[RPBE] Al diffusion along the coincidence interface of Ru(0001) with Si-terminated 3C-SiC(111), 4:3 surface unit cells, twist angle 30°, in-plane strain in SiC of 1.4% and 1.4% (remark: the same calculation in r2SCAN missed its lab check; an idealized interface; metastable, as the host can rebuild around the defect): diffusion barrier of the Al interstitial or interstitialcy along [2-1-10] = 0.97 eV, diffusion barrier of the Al interstitial or interstitialcy along [01-10] = 0.97 eV